Computed values

a single Mn adatom at a B step (with a triangular microfacet) of Rh(111) by transition-state theory on r²SCAN+rVV10 with PBEsol's prefactor (remark: this method missed its lab check on barriers; the slab's magnetism may be an artefact; the prefactor is assumed, and may be tenfold off) => exchange rate per path for step descent at 25 °C 1500 s⁻¹, exchange rate per path for step descent at 100 °C 110000 s⁻¹, exchange rate per path for step descent at 250 °C 1.3e+07 s⁻¹, exchange rate per path for step descent at 400 °C 1.9e+08 s⁻¹
a single Ta adatom at an A step (with a square microfacet) of Os(0001) by transition-state theory on RPBE with r²SCAN+rVV10's prefactor (remark: the same calculation in r2SCAN+rVV10 missed its lab check on barriers; the prefactor is assumed, and may be tenfold off) => exchange rate per path for step descent at 25 °C 0.0088 s⁻¹, exchange rate per path for step descent at 100 °C 7.0 s⁻¹, exchange rate per path for step descent at 250 °C 14000 s⁻¹, exchange rate per path for step descent at 400 °C 950000 s⁻¹
lone Hf adatom on stepped Ag(111) at the B step (triangular microfacet) by transition-state theory on RPBE with r²SCAN+rVV10's prefactor (remark: the same calculation in r2SCAN+rVV10 missed its lab check on barriers; the adatom is metastable, as it's lower once it enters or rearranges the surface; the prefactor is assumed, and may be tenfold off; only a scale, as the barrier is under 3 kT) => exchange rate per path for step descent at 25 °C 2.8e+11 s⁻¹, exchange rate per path for step descent at 100 °C 3.9e+11 s⁻¹, exchange rate per path for step descent at 250 °C 5.6e+11 s⁻¹, exchange rate per path for step descent at 400 °C 6.9e+11 s⁻¹
lone Zn adatom at a square-microfaceted A step on Cu(111) by transition-state theory on PBEsol with r²SCAN+rVV10's prefactor (remark: the same calculation in r2SCAN+rVV10 missed its lab check on barriers; the prefactor is assumed, and may be tenfold off) => exchange rate per path for step descent at 25 °C 230000 s⁻¹, exchange rate per path for step descent at 100 °C 5.4e+06 s⁻¹, exchange rate per path for step descent at 250 °C 2e+08 s⁻¹, exchange rate per path for step descent at 400 °C 1.5e+09 s⁻¹
lone Cu adatom at a square-microfaceted A step on Au(111) by transition-state theory on RPBE with r²SCAN+rVV10's prefactor (remark: the same calculation in r2SCAN+rVV10 missed its lab check on barriers; the prefactor is assumed, and may be tenfold off; only a scale, as the barrier is under 3 kT) => exchange rate per path for step descent at 250 °C 1.3e+11 s⁻¹, exchange rate per path for step descent at 400 °C 2.5e+11 s⁻¹
lone Al adatom at a square-microfaceted A step on Mg(0001) by transition-state theory on PBEsol with r²SCAN+rVV10's prefactor (remark: the same calculation in r2SCAN+rVV10 missed its lab check on barriers; the adatom is metastable, as it's lower once it enters or rearranges the surface; the prefactor is assumed, and may be tenfold off; only a scale, as the barrier is under 3 kT) => exchange rate per path for step descent at 250 °C 2.6e+11 s⁻¹, exchange rate per path for step descent at 400 °C 4.3e+11 s⁻¹
Pd monomer at a close-packed step on Mo(110) by transition-state theory on r²SCAN+rVV10 (remark: this method missed its lab check on barriers; the slab's magnetism may be an artefact; the prefactor is assumed, and may be tenfold off) => exchange rate per path for step descent at 25 °C 5.7e-07 s⁻¹, exchange rate per path for step descent at 100 °C 0.0028 s⁻¹, exchange rate per path for step descent at 250 °C 46 s⁻¹, exchange rate per path for step descent at 400 °C 10000 s⁻¹
lone Fe adatom at a square-microfaceted A step on Ru(0001) by transition-state theory on r²SCAN+rVV10 with PBEsol's prefactor (remark: this method missed its lab check on barriers; the slab's magnetism may be an artefact; the prefactor is assumed, and may be tenfold off) => exchange rate per path for step descent at 25 °C 27 s⁻¹, exchange rate per path for step descent at 100 °C 4500 s⁻¹, exchange rate per path for step descent at 250 °C 1.5e+06 s⁻¹, exchange rate per path for step descent at 400 °C 3.8e+07 s⁻¹
Sb monomer at a close-packed step on Nb(110) by transition-state theory on r²SCAN+rVV10 with PBEsol's prefactor (remark: this method missed its lab check on barriers; the program warned about an electronic state; the slab's magnetism may be an artefact; the prefactor is assumed, and may be tenfold off) => exchange rate per path for step descent at 25 °C 440 s⁻¹, exchange rate per path for step descent at 100 °C 37000 s⁻¹, exchange rate per path for step descent at 250 °C 5.9e+06 s⁻¹, exchange rate per path for step descent at 400 °C 9.8e+07 s⁻¹
lone Hf adatom on stepped Ir(111) at the B step (triangular microfacet) by transition-state theory on RPBE with r²SCAN+rVV10's prefactor (remark: the same calculation in r2SCAN+rVV10 missed its lab check on barriers; the prefactor is assumed, and may be tenfold off) => exchange rate per path for step descent at 25 °C 17 s⁻¹, exchange rate per path for step descent at 100 °C 2800 s⁻¹, exchange rate per path for step descent at 250 °C 980000 s⁻¹, exchange rate per path for step descent at 400 °C 2.5e+07 s⁻¹
lone Ag adatom on stepped Zn(0001) at the B step (triangular microfacet) by transition-state theory on r²SCAN+rVV10 (remark: this method missed its lab check on barriers; the prefactor is assumed, and may be tenfold off; only a scale, as the barrier is under 3 kT) => exchange rate per path for step descent at 25 °C 7.5e+11 s⁻¹, exchange rate per path for step descent at 100 °C 8.4e+11 s⁻¹, exchange rate per path for step descent at 250 °C 9.4e+11 s⁻¹, exchange rate per path for step descent at 400 °C 1e+12 s⁻¹
a single Ru adatom at an A step (with a square microfacet) of Re(0001) by transition-state theory on r²SCAN+rVV10 (remark: this method missed its lab check on barriers; the prefactor is assumed, and may be tenfold off) => exchange rate per path for step descent at 25 °C 0.12 s⁻¹, exchange rate per path for step descent at 100 °C 65 s⁻¹, exchange rate per path for step descent at 250 °C 82000 s⁻¹, exchange rate per path for step descent at 400 °C 4.3e+06 s⁻¹
lone Cr adatom on stepped Pt(111) at the B step (triangular microfacet) by transition-state theory on RPBE with PBEsol's prefactor (remark: the same calculation in r2SCAN+rVV10 missed its lab check on barriers; the prefactor is assumed, and may be tenfold off) => exchange rate per path for step descent at 25 °C 1e+06 s⁻¹, exchange rate per path for step descent at 100 °C 2e+07 s⁻¹, exchange rate per path for step descent at 250 °C 6e+08 s⁻¹, exchange rate per path for step descent at 400 °C 3.9e+09 s⁻¹
lone Au adatom on stepped Al(111) at the B step (triangular microfacet) by transition-state theory on RPBE with r²SCAN+rVV10's prefactor (remark: the same calculation in r2SCAN+rVV10 missed its lab check on barriers; the prefactor is assumed, and may be tenfold off) => exchange rate per path for step descent at 25 °C 1.9e+10 s⁻¹, exchange rate per path for step descent at 100 °C 4.5e+10 s⁻¹